{"formula": "monoclinic AlInPAs", "sg": "Pm", "xc": "PET-OMAD-S (machine-learned potential)", "ΔE_mix vs. Pm In2PAs and Pm Al2PAs [meV per atom]": 11.50}